Simulation summary

Within DFT-HSE06, orthorhombic BaAgO2Cl in Fmmm, #69 is found to have a theoretical minimum direct band gap of 2.67 eV. Within r2SCANh, monoclinic BaSrCaP2 in P21/m, #11 is found to have a theoretical minimum direct band gap of 2.31 eV, a mass density of 3.33 g cm⁻³ and an energy above the convex hull of competing phases of 5 meV atom⁻¹. Within DFT-HSE06, tetragonal RbSrAs in P4/nmm, #129 is found to have a theoretical minimum direct band gap of 1.69 eV. monoclinic Mg2ZnNi3O6 in C2/m, #12 was studied in DFT-r2SCAN, where its theoretical minimum direct band gap equals 2.67 eV. triclinic BaAuF7 in P-1, #2 was studied in DFT-HSE06, where its theoretical minimum direct band gap equals 3.21 eV. tetragonal Mn4P2S in I-4m2, #119 was studied in DFT-HSE06, where its theoretical minimum direct band gap equals 0.97 eV. Within DFT-HSE06, rhombohedral CaIn2P2 in R-3m, #166 is found to have a theoretical minimum direct band gap of 1.17 eV. Within DFT-HSE06, orthorhombic ScZrBr4F2 in Cmmm, #65 is found to have a theoretical minimum direct band gap of 1.39 eV. rhombohedral KBO2 in R-3c, #167 was studied in r2SCAN+rVV10, where its theoretical minimum direct band gap equals 4.82 eV. Within DFT-HSE06, orthorhombic LiGaGe2 in C2221, #20 is found to have a theoretical minimum direct band gap of 1.14 eV. rhombohedral Cs2NaIrF6 in R-3m, #166 was studied in DFT-HSE06, where its theoretical minimum direct band gap equals 4.78 eV. Within DFT-HSE06, LiScS2 in P4/mmm is found to have a theoretical minimum direct band gap of 0.93 eV. Within DFT-HSE06, K2CaBeF6 in Fm-3m is found to have a theoretical minimum direct band gap of 9.51 eV. Within DFT-HSE06, orthorhombic K2AuAs in Cmcm, #63 is found to have a theoretical minimum direct band gap of 1.58 eV. Within optB86b-vdW, trigonal YAgTe2 in P3m1, #156 is found to have a theoretical minimum direct band gap of 1.63 eV. trigonal Y4Bi2Te3 in P-3m1, #164 was studied in DFT-HSE06, where its theoretical minimum direct band gap equals 1.30 eV. As2Te12Cl4 in C2 was studied in DFT-HSE06, where its theoretical minimum direct band gap equals 1.16 eV. Within DFT-HSE06, K2SrTa2O7 in I4/mmm is found to have a theoretical minimum direct band gap of 4.09 eV. Within DFT-PBE, Si2ON2 in Cmc21 is found to have a theoretical minimum direct band gap of 4.91 eV. When InOCl (Pmmn) is measured, the density is 4.64 g/cm³. Within HSEsol, orthorhombic InOCl in Pmmn, #59 is found to have a theoretical minimum direct band gap of 4.42 eV, a mass density of 4.51 g cm⁻³ and an energy above the convex hull of competing phases of -12 meV atom⁻¹. Within DFT-HSE06, trigonal Zn2HfS4 in P-3m1, #164 is found to have a theoretical minimum direct band gap of 2.52 eV. When Bi2WO6 (Pca21) is measured, the density is 9.5 g/cm³. orthorhombic Bi2WO6 in Pca21, #29 was studied in HSE06+D3, where its theoretical minimum direct band gap equals 3.34 eV, its theoretical Eg^SOC equals 3.26 eV, its mass density equals 9.71 g cm⁻³ and its energy above the convex hull of competing phases equals -47 meV atom⁻¹. Within DFT-HSE06, rhombohedral NaLaTi2O6 in R32, #155 is found to have a theoretical minimum direct band gap of 3.75 eV. TlCu(SO4)2 in P-3 was studied in DFT-r2SCAN, where its theoretical minimum direct band gap equals 0.74 eV.